First-principles data

We ran r2SCAN+U on orthorhombic Pb2Mn2O5 (Pnma) and found that its average partial charge on lead by Bader partitioning is 1.34 e, its average partial charge on manganese by Bader partitioning is 1.79 e and its average partial charge on oxygen by Bader partitioning is -1.25 e.
When CoNi8Ir2 (C2/m) is calculated with DFT (r2SCAN), the average partial charge on cobalt by Bader partitioning is 0.24 e, the average partial charge on nickel by Bader partitioning is 0.07 e and the average partial charge on iridium by Bader partitioning is -0.41 e.
We ran r2SCAN+U on monoclinic W5O11(PO4)2 (P21) and found that its average partial charge on tungsten by Bader partitioning is 3.19 e, its average partial charge on phosphorus by Bader partitioning is 3.93 e and its average partial charge on oxygen by Bader partitioning is -1.25 e.
We ran DFT (r2SCAN) on monoclinic KNa2CuF6 (P21/c) and found that its average partial charge on potassium by Bader partitioning is 0.90 e, its average partial charge on sodium by Bader partitioning is 0.91 e, its average partial charge on copper by Bader partitioning is 1.75 e and its average partial charge on fluorine by Bader partitioning is -0.74 e.
We ran r2SCAN+rVV10 on triclinic C13H9F2NO (P-1) and found that its average partial charge on carbon by Bader partitioning is 0.21 e, its average partial charge on hydrogen by Bader partitioning is 0.14 e, its average partial charge on oxygen by Bader partitioning is -1.24 e, its average partial charge on nitrogen by Bader partitioning is -1.32 e and its average partial charge on fluorine by Bader partitioning is -0.69 e.
We ran r2SCAN+U on RaPu(PO4)2 (C2/c) and found that its average partial charge on radium by Bader partitioning is 1.76 e, its average partial charge on plutonium by Bader partitioning is 2.65 e, its average partial charge on phosphorus by Bader partitioning is 3.87 e and its average partial charge on oxygen by Bader partitioning is -1.52 e.
When rhombohedral Co3NiAlGe3 (R3) is calculated with DFT (r2SCAN), the average partial charge on cobalt by Bader partitioning is -0.56 e, the average partial charge on nickel by Bader partitioning is -0.31 e, the average partial charge on aluminum by Bader partitioning is 1.98 e and the average partial charge on germanium by Bader partitioning is 0.00 e.
We ran DFT (r2SCAN) on Li3LaP2 (P-3m1) and found that its average partial charge on lithium by Bader partitioning is 0.86 e, its average partial charge on lanthanum by Bader partitioning is 1.69 e and its average partial charge on phosphorus by Bader partitioning is -2.13 e.
When trigonal Tl2Cr2SnS6 (P-31m) is calculated with DFT (r2SCAN), the average partial charge on thallium by Bader partitioning is 0.65 e, the average partial charge on chromium by Bader partitioning is 1.42 e, the average partial charge on tin by Bader partitioning is 1.70 e and the average partial charge on sulfur by Bader partitioning is -0.97 e.
When hexagonal Zr3CoAl3Sn2 (P-62m) is calculated with DFT (r2SCAN), the average partial charge on zirconium by Bader partitioning is 1.31 e, the average partial charge on cobalt by Bader partitioning is -2.99 e, the average partial charge on aluminum by Bader partitioning is 1.00 e and the average partial charge on tin by Bader partitioning is -1.97 e.
We ran r2SCAN+U on SrPaMo2O8 (I-4) and found that its average partial charge on strontium by Bader partitioning is 1.64 e, its average partial charge on protactinium by Bader partitioning is 3.01 e, its average partial charge on molybdenum by Bader partitioning is 2.45 e and its average partial charge on oxygen by Bader partitioning is -1.19 e.
We ran r2SCAN+U on Eu2CrO3 (Immm) and found that its average partial charge on europium by Bader partitioning is 1.59 e, its average partial charge on chromium by Bader partitioning is 1.07 e and its average partial charge on oxygen by Bader partitioning is -1.41 e.